Calculated properties

| compound | method | remark | ΔE (vs. P21/c phase) [meV atom⁻¹] |
|---|---|---|---|
| cubic HfO₂ | r2SCAN | doubtful: it includes the strain energy of another functional's geometry | 75.20 |